According to MACE-MPA-0 (machine-learned potential), a Hf dopant on a vanadium site (site 1 of 2) in Ta3NbV2C6 (P4mm) (1/8 substitution) has a substitution energy of -1.7 eV.
At the r²SCAN level, a Mn dopant on a Mo site in Ti4MoCu3 (P4/mmm) (1/4 substitution) (remark: doubtful) shows a substitution energy of 0.0 eV.
At the HSE level, Se substituting for O (5-fold site) in MgV2O6 (C2/m) (1 in 36) (remark: doubtful: it includes the strain energy of another functional's geometry) shows a substitution energy of 4.0 eV.
According to optB88-vdW, a Ba dopant on a Ca site in Ca2Rh3Pt (R-3m) (1/8 substitution) (remark: doubtful: it includes the strain energy of another functional's geometry) has a substitution energy of 1.2 eV.
According to r²SCAN+rVV10, an Au dopant on a Pt site in MgLaPtGe2 (I-4m2) (1/5 substitution) has a substitution energy of 0.8 eV.
At the r²SCAN+SOC level, a Pt dopant on an Au site in AuCu4Sn3 (Pmm2) (1/4 substitution) (remark: doubtful: it includes the strain energy of another functional's geometry) shows a substitution energy of 0.2 eV.
According to r²SCAN, Fe substituting for Cu in LaCu3O4 (Pm-3n) (1 in 12) (remark: doubtful) has a substitution energy of -1.3 eV.
According to vdW-DF3-opt1, a Se dopant on a Te site in palladium ditelluride (PdTe2) (P-3m1) (1/36 substitution) (remark: doubtful: it includes the strain energy of another functional's geometry) has a substitution energy of 0.1 eV.